Calculated properties

the reaction Cu(vtms)* → Cu* + vtms* on Al-terminated θ-CuAl2(001), vtms: vinyltrimethylsilane, SiC5H12; harmonic transition-state theory on RPBE//rev-vdW-DF2 (remark: the surface itself rearranges; the saddle has no imaginary mode on a rigid slab); 300 °C reverse rate constant per site at unit coverages, log10(k/s⁻¹) 7.3
brookite TiO₂ with 2 substitutional Lu_Ti and 1 V_O in 16 formula units, lowest arrangement found, stress-free; PBEsol (remark: the same calculation in r2SCAN+rVV10 missed its lab check; the rutile cell can't hold a distortion that may lower it; these methods wrongly put other TiO2 phases below rutile; the brookite cell's phonons weren't tested); total energy with respect to the rutile phase -42.0 meV per formula unit
hydrogenated amorphous silicon carbide (SiC:H) with 42% H (modelled as Si40C44H60), one H2O molecule, at one cell's lowest site, centred 2.52 Å from the nearest atom of the undisturbed glass, closest contact H to H 1.72 Å, at rest; r²SCAN+rVV10 (remark: the glass is a bond-switching model); highest harmonic frequency of the guest (host atoms fixed) 3770 1/cm; 2nd highest harmonic normal-mode frequency of the gas species with the glass network fixed 3670 1/cm; 3rd highest harmonic normal-mode frequency of the gas species with the glass network fixed 1580 1/cm; 4th largest harmonic wavenumber of the guest species with the host immobilized 350 1/cm; 5th largest harmonic wavenumber of the guest species with the host immobilized 320 1/cm; 6th largest harmonic wavenumber of the guest species with the host immobilized 220 1/cm
Cd3In (space group Pm-3m); PBEsol (remark: not checked against measurements; the lattice has imaginary phonons at 295 K in one or more functionals); λ 0.629; electron–phonon transport coupling parameter 0.608; Allen-Dynes logarithmic average phonon frequency 6.06 meV
In-Ga-Zn oxide (amorphous, 3:1:2 metal atomic ratio), 12 Ga atoms, defect-free, quenched sample 4; r2SCAN (remark: such values missed their lab check; a learned potential made the glass); mean absolute C_Q(⁷¹Ga) (all sites) 16.4 MHz; mean gallium-71 quadrupolar coupling magnitude C_Q for the 9 atoms with 4 oxygen nearest neighbours 15.4 MHz; mean gallium-71 quadrupolar coupling magnitude C_Q for the 3 atoms with 5 oxygen nearest neighbours 19.2 MHz
non-crystalline InGaZnO₄, O atom (bonded to 2 In and 2 Ga at 1.86 to 2.34 Å), defect-free, quenched sample 5; r²SCAN with semicore states (remark: such values missed their lab check; a learned potential made the glass); electric quadrupole coupling constant C_Q of the O-17 nucleus 3.21 MHz
Mn substituting for Al at the Σ5 (310)[001] symmetric tilt grain boundary in CsCl-type RhAl, one solute atom per 0.84 nm²; RPBE (remark: not checked against measurements); solute binding energy at the most stable site relative to a substitutional site in bulk RhAl, negative if bound -0.02 eV
BiMe3 adsorbed on α-cristobalite SiO2(101) with 4.9 single silanols per nm², coverage 0.61 per nm², intact; ωB97M-V//r²SCAN+rVV10 (remark: the same calculation in r2SCAN+rVV10 missed its lab check); E_slab+ads − E_slab − E_ads,free -0.49 eV
an isolated pair of neutral Pd and La atoms, lowest electronic state found, relative to the separate atoms; scalar-relativistic LDA (remark: not checked against measurements); interaction energy at a separation of 1.4 Å 33.21 eV; interaction energy at a separation of 1.5 Å 18.52 eV; interaction energy at a separation of 1.6 Å 9.209 eV; interaction energy at a separation of 1.8 Å -0.472 eV; interaction energy at a separation of 2 Å -4.083 eV; interaction energy at a separation of 2.2 Å -5.133 eV
gas-phase dissociative electron attachment e⁻ + SiMe3(iPr) → SiMe3 + iPr⁻; CCSD(T)//ωB97X-D3(BJ) (remark: not checked against measurements); thermochemical onset at 0 K 3.88 eV
α-Al2O3 (space group R-3c), interstitial Fe, charge +1, spin 3/2, about Ci symmetry, nucleus: Al with 6 O at 1.84 to 1.98 Å, 3.69 Å from the atom with the most spin, mean of 2 alike; r²SCAN on HSE06 geometries (remark: the isotropic part lacks core polarization); isotropic hyperfine parameter a for ²⁷Al 1.24 MHz; b(²⁷Al) = (A_∥ − A_iso)/2 0.43 MHz
Ag (space group Fm-3m), Ni migration by the vacancy mechanism, path: the lowest for long-range travel, on Ag's site, paired with a vacancy of Ag; r2SCAN (remark: a rival form or path lies close; the same calculation in PBEsol missed its lab check); lowest principal value of the elastic dipole difference, saddle point minus orientation-averaged ground state (positive = expansive) 1.4 eV; intermediate principal component of the activation elastic dipole, saddle point minus orientation-averaged ground state (positive if it expands the crystal) 2.6 eV; largest principal value of the saddle-point elastic dipole tensor relative to the orientationally averaged ground-state dipole tensor (positive for lattice expansion) 6.3 eV
the gas-phase ion-pair formation e⁻ + SiF(OH)2 → SiF(OH)⁺ + OH⁻ + e⁻; ωB97M-V//ωB97X-D3(BJ) (remark: not checked against measurements); thermochemical onset at 0 K 11.40 eV
glassy MgAl₂O₄, reaction Al-O + H2O → Al-OH + H-O of one molecule with one Al-O bond, at one 1.84 Å bond picked for a low transition state, with the attacked Al bonded to 5 O, and the leaving O to 2 Al and 1 Mg at angles of 94° and 141° to the bond; rev-vdW-DF2 on r²SCAN+rVV10 geometries (remark: barely checked against measurements; a learned potential made the glass; other bonds change too; probably about 0.2 eV too low, to judge by coupled cluster on molecules; the search is unsure in glasses with a metal; includes the molecule's move from another atom, where it may react more easily; leaves out any barrier to the bond's final parting); ΔE‡ relative to the molecule's lowest minimum beside the bond 0.61 eV
polar orthorhombic HfO₂ (space group 29) with a cation-site Zr fraction of 50%, stress-free, one quasi-random Hf16Zr16O64 cell, uniform polarization reversal with the polar and spacer layers swapping roles; HSE06 on r²SCAN+rVV10 geometries (remark: another path to the same state is lower); theoretical bandgap energy (at the transition state) 6.38 eV
rhombohedral lanthanum aluminium oxide, vacant oxygen site (Va(O)), in its lowest form at each charge; HSE06 (remark: rough, as the host's stress is far from linear; the supercell may bias an open shell's anisotropy; not checked against measurements); ε(+1/0) − E_VBM at ΔV/V = -1.5% (hydrostatic) 3.904 eV; ε(+1/0) − E_VBM at ΔV/V = +1.5% (hydrostatic) 3.925 eV; (+1/0) charge transition level above the VBM at +2% biaxial strain in the (001) plane 3.854 eV; (+1/0) charge transition level above the VBM at -1% strain under uniaxial stress along [100], most favorable defect orientation 3.826 eV; (+1/0) charge transition level above the VBM at +1% strain under uniaxial stress along [100], most favorable defect orientation 3.872 eV
LiSr₂Ge₃ (space group Fddd), r2SCAN structure, axes a < b < c; PBEsol + Boltzmann transport with a constant mean free path (remark: not checked against measurements); Δρ_⊥/ρ_0 (orbital, averaged over three axes, Bλ = 100 T·nm) 3.2 %; Δρ_⊥/ρ_0 (orbital, averaged over three axes, Bλ = 1000 T·nm) 97 %; orbital magnetoresistance with field parallel to current (average of three axes, B times mean free path = 100 T nm) 1.2 %; orbital magnetoresistance with field parallel to current (average of three axes, B times mean free path = 1000 T nm) 19 %
glassy phosphosilicate network of composition Si₃₂P₄O₇₄ with 0.125 P atoms per Si, one NO molecule, at one cell's bottleneck, in a ring of 9 Si, 1 P and 10 O atoms, centred 2.04 Å from the nearest atom of the undisturbed glass, closest contact N to O 2.55 Å; PBE0-D3(BJ) on r²SCAN+rVV10 geometries (remark: not checked against measurements; the glass is a bond-switching model; the search can miss sites where the gas takes an electron or reacts); activation energy for permeation, from the gas phase to the top of the easiest path through the glass 0.66 eV; diffusion barrier (highest point on the lowest-barrier path through the glass, relative to the lowest-energy site) 0.90 eV
Ruddlesden–Popper (RP) compound Ba₃Sn₂O₇, stress-free, space group I4/mmm, the ideal Ruddlesden-Popper cell's axes a ≤ b, single domain at 0 K and fixed strain; PBEsol (remark: not checked against measurements); secant permittivity along b between ±1 MV/cm 22.2; field-induced polarization along b at 1 MV/cm 1.88 μC cm⁻²; energy storage density at 1 MV/cm along b 0.94 J/cm³
Pca2_1 HfO₂ (011) slab in vacuum (8 cation layers), polar axis c, with 1 × (NH2⁻ added on the positive face and H⁺ added on the negative face) per 37 Å² cell; r²SCAN+rVV10 (remark: not checked against measurements); out-of-plane distance between metal-ion layers 1 and 2, numbered from the positively poled face 1.375 angstrom; out-of-plane distance between metal-ion layers 2 and 3, numbered from the positively poled face 1.973 angstrom; out-of-plane distance between metal-ion layers 3 and 4, numbered from the positively poled face 1.720 angstrom; out-of-plane distance between metal-ion layers 4 and 5, numbered from the positively poled face 1.821 angstrom; out-of-plane distance between metal-ion layers 5 and 6, numbered from the positively poled face 1.737 angstrom; out-of-plane distance between metal-ion layers 6 and 7, numbered from the positively poled face 1.861 angstrom
Mo(110)/w-Al₀.₆₇Sc₀.₃₃N(0001)/Mo(110) capacitor in short circuit, 6 cation planes thick, ordered alloy with zigzag chains of the rarer cation, bcc Mo strained to fit the film, abrupt single-domain model; PBEsol on r²SCAN+rVV10 geometries (remark: the same calculation in HSE06 missed its lab check; the film is so thin that its interfaces distort its middle); n-type SBH (polarization away from the interface) 0.68 eV; φ_Bn at the interface where P points from the film into the electrode 1.15 eV; hole barrier Φ_h at the interface with negative bound polarization charge 2.10 eV; hole barrier Φ_h at the interface with positive bound polarization charge 1.63 eV
an antiparallel bilayer of SnSe2 sliding from AbC AcB to AbC BaC stacking, at -4% biaxial strain, sites lettered from the bottom, anions in capitals; optB86b-vdW (remark: not checked against measurements; sensitive to the choice of valence shells); layer-layer binding energy 21.49 meV/Å^2; sliding activation barrier E_a 17.91 meV per unit cell; interlayer sliding barrier per unit area 1.529 meV/Å^2; maximum interlayer shear stress 363 MPa
Ta(HCl)(NH) adsorbed on the N termination of epsilon-TaN(10-11); rev-vdW-DF2 (remark: some starts fell apart, so it may be short-lived); q_Bader(ads) 0.46 e; work-function difference between the surface with and without the adsorbate, one adsorbate per 1.12 nm² -0.41 eV; largest harmonic frequency of the adsorbed species 3455 1/cm
polar orthorhombic (Pca21) Hf0.5Zr0.5O2, (101) film at 0% biaxial strain, one quasi-random Hf16Zr16O64 cell, single domain, axis 1 the long one and 3 along the polarization as counted from fluorite; PBEsol (remark: not checked against measurements); clamped-film piezoelectric coefficient d33,f along the film normal -3.72 pm/V